Task: estimate the r2SCAN result for CaMn$_{2}$Sb$_{2}$ (P$\bar{3}$m1) (+3% biaxial strain in the (0001) plane, other dimensions held) (remark: not the ground state).
Answer: calculated band gap 0.00 eV

Task: estimate the r2SCAN result for Rh$_{5}$Fe (P4/mmm) (at 5 GPa) (remark: not the ground state).
Answer: calculated band gap 0.00 eV

Q: What does HSE06 give for alpha-GeSe (Pnma) (-3% biaxial strain in the (001) plane)?
A: The calculated band gap is 1.11 eV.
In the lab, unstrained GeSe (orthorhombic distorted rocksalt, Pnma) shows a band gap of 1.1 eV.

Task: estimate the PBEsol result for Co$_{2}$Pt$_{2}$Ni$_{3}$ (Cmmm).
Answer: calculated band gap 0.00 eV

Q: What does PBEsol give for Sc$_{3}$CoSn$_{3}$Ge$_{2}$ (P$\bar{6}$2m)?
A: The calculated band gap is 0.00 eV.

Q: What does HSE06 give for PdO$_{2}$F (C222$_{1}$) (-3% biaxial strain in the (010) plane)?
A: The calculated band gap is 0.00 eV.

Q: What does PBEsol+SOC give for Mn$_{2}$Co$_{3}$Ge (P$\bar{3}$m1)?
A: The calculated band gap is 0.00 eV.

Task: estimate the TPSS result for Cd$_{7}$BeS$_{6}$Se$_{2}$ (P3m1).
Answer: calculated band gap 0.90 eV